Simulation summary

gas-phase dissociative ionization e⁻ + Hf(NMe2)2(OiPr) → Hf(NMe2)(OiPr)⁺ + NMe2 + 2 e⁻ by B2GP-PLYP-D3(BJ)//ωB97X-D3(BJ) (remark: not checked against measurements) -> thermochemical threshold energy at 0 K 9.50 eV
Cl-loss channel forming Mn(CO)₃⁻ in DEA to gaseous MnCl(CO)₃ by PBE0-D3(BJ)//ωB97X-D3(BJ) (remark: not checked against measurements; the double hybrid and the other functionals disagree; a ground state's spin is unsure) -> thermochemical threshold energy at 0 K 2.57 eV
gas-phase dissociative electron attachment e⁻ + RuMeF3 → RuMeF2 + F⁻ by PBE0-D3(BJ)//ωB97X-D3(BJ) (remark: not checked against measurements; a ground state's spin is unsure) -> thermochemical threshold energy at 0 K -0.02 eV
the gas-phase dissociative ionization e⁻ + H2CS → CH2 + S⁺ + 2 e⁻ by PBE0-D3(BJ)//ωB97X-D3(BJ) (remark: not checked against measurements) -> thermochemical threshold energy at 0 K 15.87 eV